Crystal	Symmetry	Theory	Magnetic moment per atom [μB per atom]
B2OSc2	R-3m, No. 166	r2SCAN	0.00